Simulation summary

* the aqueous oxidation of the Si-Si bond of SiH-Si across the dimer of a nine-atom cage cut from Si(100) and capped with H (a cluster model of silicon) by H2O2, 3 further explicit waters, etchant at 1 mol/L, multistep oxidation: LC-ωPBE-D3(BJ)/SMD//B3LYP-D4 (remark: this method missed its lab check) ΔG‡ at 25 °C (maximum rise in G from the reactants or any prior minimum) 138.6 kJ/mol, log₁₀(k$_{TST}$/s⁻¹) per bond (25 °C, [etchant] = 1 M) -11.5
* Si nitride Si-N scission by HF (Si(NH$_2$)$_3$-N(SiH$_3$)$_2$ cluster, aqueous phase), 1 M etchant, 3 more waters treated explicitly, associative channel, distinct from the lowest-lying path found: r2SCAN-D4/SMD//B3LYP-D4 (remark: this method missed its lab check; ωB97M-V's Si-N barriers are far below those from measured etch rates) ΔG‡ at 25 °C (maximum rise in G from the reactants or any prior minimum) 74.0 kJ/mol